Q: What does r2SCAN give for CuLuSrSe2S (space group Cmcm, no. 63)?
A: The m*h,a is 0.41 m₀, the hole effective mass along b is 1.3 m₀ and the m*h,∥c is 1.5 m₀.

Task: estimate the r2SCAN result for Li3TaO4 (space group P2/c).
Answer: effective mass of holes at 17° to the c-axis 2.5 m₀, hole effective mass along b 5.9 m₀ and hole eff. mass (17° from bc-plane normal) 8.9 m₀

Task: estimate the r2SCAN result for Na2PbO3 (space group C2/m).
Answer: hole eff. mass (9° from a) 3.9 m₀, hole effective mass along b 6.3 m₀ and hole effective mass at 9 degrees from the direction perpendicular to the ab plane 12 m₀

Q: What does r2SCAN give for DyAsO4 (space group I41/amd)?
A: The hole effective mass in the ab plane is 2.5 m₀ and the m*h,∥c is 6.0 m₀.

Q: What does r2SCAN+U give for Cr3AlLi4O8 (space group P2/m, no. 10)?
A: The hole eff. mass (2° from a) is 3.8 m₀, the hole effective mass at 2 degrees from the direction perpendicular to the ab plane is 30 m₀ and the hole effective mass along b is 32 m₀.

Q: What does r2SCAN+rVV10 give for BiCmTe3 (space group R3m, no. 160)?
A: The hole effective mass in the ab plane is 0.59 m₀ and the m*h,∥c is 0.98 m₀.

Q: What does r2SCAN give for Al3BC (space group P63/mmc)?
A: The hole effective mass in the ab plane is 0.40 m₀ and the m*h,∥c is 3.8 m₀.

Task: estimate the r2SCAN+rVV10 result for TlBr2 (space group I4_1/a, no. 88).
Answer: hole effective mass in the ab plane 4.0 m₀ and m*h,∥c 3.1 m₀

Task: estimate the r2SCAN+rVV10 result for C2H8Li2N10O3 (space group P-1, no. 2).
Answer: hole effective mass along a direction 5° from [10−1] 8.1 m₀ and hole effective mass along a direction 22° from [101] 26 m₀

Task: estimate the r2SCAN+rVV10 result for UK2Sb2Se6 (space group C2/m, no. 12).
Answer: hole effective mass along b 1.0 m₀ and m*h,a 3.0 m₀

Task: estimate the r2SCAN+rVV10 result for ScY2K3S6 (space group C2/m, no. 12).
Answer: m*h,a 0.61 m₀, hole effective mass along b 0.61 m₀ and effective mass of holes along c* 4.0 m₀

Task: estimate the r2SCAN result for monostrontium ruthenate (space group C2/m, no. 12).
Answer: hole effective mass along b 0.81 m₀ and m*h,∥c 11 m₀